r2SCAN+U+rVV10 run on cubic Cu₂CoO₄(1 0 0) (No. 227) finished: surface energy γ = 1.29 J/m²
r2SCAN+rVV10 run on triclinic Na₂Se₂O₇(1 0 1) (No. 2) finished: surface energy γ = 0.33 J/m²
r2SCAN+rVV10 run on fcc indium metal(1 1 0) finished: surface energy γ = 0.56 J/m²; vs observed: In (I4/mmm): mean surface energy = 0.6 J/m²
DFT (r2SCAN) run on ZrSi2 (Cmcm), (021) surface finished: surface energy γ = 1.44 J/m²
DFT (r2SCAN) run on orthorhombic BaPd₃Sn(1 1 0) (No. 74) finished: surface energy γ = 0.99 J/m²
DFT (r2SCAN) run on monoclinic Na₂Zn₃F₈(1 1 0) (No. 12) finished: surface energy γ = 0.51 J/m²
DFT (r2SCAN) run on cubic Tl₄Nb₄O₁₃(3 1 1) (No. 216) finished: surface energy γ = 0.68 J/m²
DFT (r2SCAN) run on triclinic ordered Ga₁.₇₅Al₀.₂₅O₃(1 1 0) (No. 2) finished: surface energy γ = 0.71 J/m²
r2SCAN+rVV10 run on monoclinic Pb₇BeTi₁₂O₃₂(1 1 2̄) (No. 8) finished: surface energy γ = 0.78 J/m²
DFT (r2SCAN) run on tetragonal TiZnAl₂(1 0 1) (No. 123) finished: surface energy γ = 1.87 J/m²
r2SCAN+rVV10 run on hexagonal Ta₂Mo₃Si(112̄1) (No. 194) finished: surface energy γ = 3.07 J/m²
r2SCAN+rVV10 run on rhombohedral Cs₆OBr₄(011̄1) (No. 167) finished: surface energy γ = 0.26 J/m²
DFT (r2SCAN) run on trigonal LaScPt₂Ge₂(011̄3) (No. 164) finished: surface energy γ = 1.35 J/m²
DFT (r2SCAN) run on orthorhombic CuCdAlS₃(1 1 0) (No. 20) finished: surface energy γ = 0.50 J/m²
DFT (r2SCAN) run on monoclinic K₂Mg₂ZnO₄(1 1 0) (No. 15) finished: surface energy γ = 0.67 J/m²
DFT (r2SCAN) run on HgIn4Se3 (Pmn21), (110) surface finished: surface energy γ = 0.30 J/m²
DFT (r2SCAN) run on rhombohedral Sc₈C₃N(011̄5) (No. 166) finished: surface energy γ = 1.42 J/m²
DFT (r2SCAN) run on Zr2Cu (C2/m), (40-1) surface finished: surface energy γ = 1.84 J/m²
DFT (r2SCAN) run on hexagonal Sr₃Mg₁₆(112̄0) (No. 194) finished: surface energy γ = 0.71 J/m²
DFT (r2SCAN) run on tetragonal ordered Rb₀.₇₅Li₀.₂₅O₂(1 1 0) (No. 139) finished: surface energy γ = 0.20 J/m²
DFT (r2SCAN) run on tetragonal MgGeTeO₆(1 1 1) (No. 102) (remark: may be polar) finished: surface energy γ = 1.47 J/m²
DFT (r2SCAN) run on BiIn3Te2 (I4/mmm), (110) surface finished: surface energy γ = 0.25 J/m²
DFT (r2SCAN) run on Sc3AlC4 (Immm), (112) surface finished: surface energy γ = 1.55 J/m²
DFT (r2SCAN) run on monoclinic In₂HfS₃(2 0 1̄) (No. 11) finished: surface energy γ = 0.11 J/m²